Compound; Space group; Theory; Remark; Result
TlCu3O2; R-3m; PBEsol; -; V/N 16.4 A^3/atom
arsenopyrite (FeAsS); -; WC; doubtful; hole effective mass mh* harmonically averaged over directions 2.285 mₑ